Calculated properties

Formula & Symmetry & Functional & E$_{exf}$ [meV/Å²] & Energy of exfoliation [meV/atom] & Ionization potential of the 2D sheet [eV] & Electron affinity (EA) of a single layer [eV] \\
\hline
KGeH & P21/m & r²SCAN+rVV10 & 25.5 & 89 & 2.28 & 1.55 \\